Calculated properties

| Formula | Symmetry | System | Functional | Result |
|---|---|---|---|---|
| Zn<sub>3</sub>Ti | P6<sub>3</sub>/mmc, no. 194 | (0001) facet, 6.4 Å thick film | LDA | electronic density of states near the Fermi level (within about 0.2 eV) 0.986 states/eV per atom |
| Li<sub>4</sub>TeO<sub>5</sub> | P-1, no. 2 | lead-on-lithium substitution (site 2 of 5), on 1 of 16 sublattice sites | r2SCAN | length of lattice vector a 5.203 Å; b lattice parameter 5.332 Å; lattice parameter c 8.356 Å; mean distance between the dopant and its 4 nearest neighbours 2.418 Å; per-atom volume change ΔV/V<sub>0</sub> 12.64 % |
| LuLi<sub>2</sub>KSb<sub>2</sub> | P-3m1, no. 164 | - | HSEsol | calculated max. energy gap near E<sub>F</sub> 1.133 eV; calculated gap between the highest occupied and lowest unoccupied levels 1.133 eV |
| wolframite-type indium vanadate | - | erbium-on-indium substitution, on 1 of 4 sublattice sites | PBEsol | net spin magnetization integrated over the cell 3 μ_B; highest spin magnetic moment among all atomic sites 2.869 μ_B |